Simulation summary

r²SCAN gives a pair made of a substitutional nitrogen atom and the oxygen interstitial (N_Ge–Oᵢ) in Ge-I (experimental lattice parameters, charge state +1, Cs symmetry) a mean distance from O to 2 Ge neighbours (for the defect's O, 64-site cell, one k-point) of 1.774 Å, a mean distance from N to 2 Ge neighbours (for the defect's N, 64-site cell, one k-point) of 2.045 Å and a net spin moment of 0 μB.
optB88-vdW on rev-vdW-DF2 geometries predicts that an ordered monolayer of the phosphonic acid C4H11O3P (R-PO(OH)2 → RPO3H* + H*, R = butyl, H* on a surface anion) on rutile SnO₂, clean (110) surface (4.66 molecules/nm², 2 per cell) (remark: not checked against measurements; sensitive to the slab's thickness; not every molecule is bonded to the surface; protons moved, so the layer isn't quite the equation's product) has a reaction energy per molecule (from the uncoated surface and the gas, negative if favourable) of -3.08 eV.
PBEsol ΔSCF on r²SCAN+rVV10 geometries gives a surface O atom (bonded to 2 H and Hf; accepting an H bond from O, donating an H bond to N, donating an H bond to O; 0.3 Å below the adsorbate-free surface's top heavy atom) beside reacted Hf(NMe2)4 (split into C6H19HfN3 (with H from the slab, on Hf and O) and C2H7N (with H from the slab, with no bond to the surface)) on hydroxylated monoclinic HfO2(-111), with 2.3 terminal OH, 2.3 bridging OH and 2.3 H2O per nm² (coverage 0.76 per nm²) (remark: its lab check passed, but had no case like this; other products may be lower) a core-level O 1s binding energy (from the vacuum level of the adsorbate-free surface, calibrated to one measured line) of 537.39 eV and a core-level O 1s binding-energy shift (relative to the substrate's own line) of 2.50 eV.
DD-RSH-CAM gives platinum replacing aluminum (Pt_Al) in Al₄Sb₃As (#215) (atomically ordered alloy) a zero phonon line (hole capture at charge -1) of 0.76 eV, a relaxation energy (hole capture at charge -1) of 0.15 eV, a mean phonon energy (hole capture at charge -1) of 24 meV, a lower bound on the Huang Rhys factor (hole capture at charge -1) of 6.3, a classical barrier to nonradiative capture (hole capture at charge -1) of 0.60 eV and an emission peak if radiative (hole capture at charge -1) of 0.60 eV.
rev-vdW-DF2 predicts that the decomposition Al(CH₃)ClI* → AlClI* + CH₃* on CuAl(001) in its η2 phase (Al/Cu-terminated, axes b < c < a) (remark: this method puts whole depositions too far uphill) has a reaction energy (each species adsorbed separately) of 0.20 eV.
RPBE gives interstitial B in the coincidence interface between Ta-terminated WC-type TaN(0001) and Si-terminated NiSi₂(111) (one solute atom per 0.88 nm², with TaN strained -1% and -1% to fit a 7:12 surface-cell match at 10.9° rotation) (remark: the same calculation in r2SCAN missed its lab check; an idealized interface, with no sites tried inside the TaN; the fracture surfaces are metastable; the conductor would break within itself first; a host atom has crossed to the other face) a Rice-Wang change in the work of separation per solute atom (negative if embrittling) (solute on the TaN fracture surface) of -0.76 eV.
r²SCAN+rVV10//rev-vdW-DF2 predicts that the reaction 1/2 [CoCl2]2(g) + 1/2 Si2H6(g) → Co(s) + SiCl2(g) + 3/2 H2(g) (remark: this method missed its lab check, putting depositions too far uphill) has an electronic reaction energy of -0.17 eV, a reaction free energy with each gas at 1 bar (200 °C) of -1.02 eV, a reaction free energy with each gas at 1 bar (300 °C) of -1.17 eV and a reaction free energy with each gas at 1 bar (400 °C) of -1.33 eV.
ωB97M-V/SMD//B3LYP-D4 gives the aqueous cleavage of the Si-O bond of Si(OH)2-O in the ring Si(OH)2O(SiH2O)3 (a cluster model of SiO2) by HF with HCl (1 M pre-complexed etchant, +3 explicit H2O, associative route) (remark: this method missed its lab check) an electronic energy of the reactant complex relative to the separated reactants of -51.9 kJ/mol, an electronic energy of the first transition state relative to the separated reactants (Si-F forms and 3 H transfers) of -18.1 kJ/mol, an electronic energy of the first intermediate relative to the separated reactants (adduct) of -68.7 kJ/mol, an electronic energy of the second transition state relative to the separated reactants (H transfer) of -16.7 kJ/mol, an electronic energy of the second intermediate relative to the separated reactants (adduct) of -21.5 kJ/mol and an electronic energy of the third transition state relative to the separated reactants (H transfer) of -20.7 kJ/mol.